Calculated properties

Within DFT-LDA, Ni3Sn2Bi2 in C2/m, no. 12 is found to have a mean atomic volume of 18 Å³ per atom.
A two-dimensional (2D) nanosheet of HfZrSeSO4 was studied in DFT (PBE) (remark: doubtful: the cell and its end members may not have kept one structure), where its alloy formation energy referenced to the corresponding HfZrSeS5 and HfZrSeO5 sheets equals -130.8 meV/atom.
Al2GaAs3 in Cmc21 was studied in DFT-LDA, where its formation enthalpy equals -0.4 eV/atom.
Within AM05, the (11-20) surface plane of ordered Cd0.5Zn0.5Se in R3m, no. 160 (film thickness 8.3 Å) is found to have an EA of 3.9 eV.
Within r2SCAN meta-GGA, Ge2Bi2Se5 in P-3m1, no. 164 is found to have an electron effective mass of 0.17 m_e.
Within AM05, ZrPI in P3m1, no. 156 is found to have an orientationally averaged effective hole mass (harmonic average) of 0.956 m_e.
The (110) surface of HfNbC2 in P4/mmm (4.5 Å film) was studied in r2SCAN meta-GGA, where its surface energy per unit area equals 1.8 J m⁻².
Within PET-OMAD-S (machine-learned potential), HfTaC2 in P4/mmm, no. 123 is found to have an elastic stiffness coefficient c44 of 128.0 GPa, a ν (Hill average) of 0.240, a longitudinal wave velocity of the polycrystalline aggregate of 5.959 km/s, a polycrystalline shear wave velocity of 3.484 km/s and a Debye temperature ΘD from the average sound velocity of 509.6 K.